| Crystal | Symmetry | Functional | Result |
|---|---|---|---|
| TaOsCsO$_6$ | #74 | DFT-r2SCAN | volume 15.3 Å³/atom |
| Ga$_2$InRbBr$_8$ | #147 | r2SCAN+rVV10 | electron density of states mass 0.46 m_e; effective density of conduction states at 300 K 7.9e+18 per cm³; distance to the next conduction band 0.68 eV; hole mass 1.9 m_e; hole density of states mass 4.7 m_e; effective density of valence states at 300 K 2.6e+20 per cm³ |
| FePS | #31 | DFT-r2SCAN | elastic constant (C11) 213 GPa; elastic constant (C12) 109 GPa; elastic constant (C13) 35.2 GPa; elastic constant (C22) 347 GPa; elastic constant (C23) 58.2 GPa; elastic constant (C33) 413 GPa |
| Zr$_2$Cs$_3$I$_9$ | #194 | r2SCAN+rVV10 | mean Bader charge (Cs) 0.84 e; mean Bader charge (Zr) 1.68 e; mean Bader charge (I) -0.65 e |
| Ni$_4$CdCs$_5$F$_{15}$ | #194 | r2SCAN+U | energy above hull 1 meV/atom; density 5.11 g/cm³ |
| cesium nickel chloride | #194 | r2SCAN+U+rVV10 | electron effective mass 13.00 m_e |
| Fr2EuF4 | I4/mmm | DFT-r2SCAN | interband ε2 (3 eV) 0.32; interband ε2 (5 eV) 0.04 |
| GaZr$_2$Y$_2$Sb | #107 | DFT-r2SCAN | resistivity times mean free path along worst axis 30.1 ×10⁻¹⁶ Ω m²; spin polarisation of current 35 % |
| Zn$_3$PdTi$_2$ | #69 | DFT-r2SCAN | states at the Fermi level per eV per atom of its element (Ti 3d) 1.33; states at the Fermi level per eV per atom of its element (Pd 4d) 0.23; states at the Fermi level per eV per atom of its element (Zn 3d) 0.017 |
| BaYZn2Ge2 | P63/mmc | DFT-r2SCAN | field gradient Vzz (Ba) -6.81 ×10²¹ V/m²; field gradient's asymmetry (Ba) 0.00; quadrupole coupling size (Ba) 38.8 MHz; highest NQR line (Ba) 19.4 MHz; field gradient Vzz (Y) 1.03 ×10²¹ V/m²; field gradient's asymmetry (Y) 0.00 |
| VK$_2$Br$_2$F$_4$ | #69 | r2SCAN+U | energy above hull 8 meV/atom; density 3.01 g/cm³ |
| Cu$_4$Mg$_2$Sr | #140 | DFT-r2SCAN | mean Bader basin volume (Sr) 20.9 Å³; mean Bader basin volume (Mg) 7.7 Å³; mean Bader basin volume (Cu) 23.2 Å³ |
| Ir$_2$Mg$_2$La | #139 | DFT-r2SCAN | unscreened plasma energy of free electrons 3.92 eV; least unscreened plasma energy over polarisations 2.77 eV; lowest plasmon 10.02 eV; sunlight absorbed by an opaque piece 43 %; daylight through a 10 nm film 17 %; width of hyperbolic range 0.00 eV |
| Zn$_9$Pd$_2$Ca$_3$ | #71 | DFT-r2SCAN | formation energy -0.40 eV/atom |
| RhMg$_2$P | #38 | DFT-r2SCAN | volume 17.0 Å³/atom |
| Co$_2$Y$_2$La | #15 | DFT-r2SCAN | magnetic moment 0.00 μB/atom |
| cadmium sulfide | #59 | r2SCAN+rVV10 shifted to the HSE06 gap | theoretical onset above band gap 0.10 eV; onset of direct absorption at 10 per μm 3.33 eV; direct absorption at 589 nm 0.00 per μm; efficiency of an ideal solar cell 0.5 μm thick by direct absorption 16.2 % |
| FeMoTi$_2$ | #51 | DFT-r2SCAN | magnetic moment 0.00 μB/atom |
| K$_4$O$_5$N$_2$ | #68 | DFT-r2SCAN | field gradient Vzz (N) -11.8 ×10²¹ V/m²; field gradient's asymmetry (N) 0.33; quadrupole coupling size (N) 5.82 MHz; highest NQR line (N) 4.84 MHz |
| In$_3$Pt$_{12}$Ti | #123 | DFT-r2SCAN | mean Bader charge (Ti) 1.71 e; mean Bader charge (Pt) -0.43 e; mean Bader charge (In) 1.13 e |
| Sc$_4$La$_2$Ge$_3$O$_2$ | #139 | DFT-r2SCAN | colour CIELAB (L*) 70; colour CIELAB (a*) -1; colour CIELAB (b*) 2; colour CIELAB (C*) 2 |
| CdLi$_2$SiS$_4$ | #82 | DFT-r2SCAN | nearest neighbours (Si–S) 2.13 Å; nearest neighbours (Li–S) 2.40 Å; nearest neighbours (Cd–S) 2.53 Å |
| C$_{17}$H$_{16}$N$_2$O | #1 | r2SCAN+rVV10 | electron density of states mass 3.3 m_e; effective density of conduction states at 300 K 1.5e+20 per cm³; distance to the next conduction band 0.08 eV; hole mass 5.0 m_e; hole density of states mass 6.5 m_e; effective density of valence states at 300 K 4.2e+20 per cm³ |
| NpPa$_2$AcO$_8$ | #119 | DFT-r2SCAN | hole mass (in the ab plane) 4.5 m_e; hole mass (along c) 37 m_e |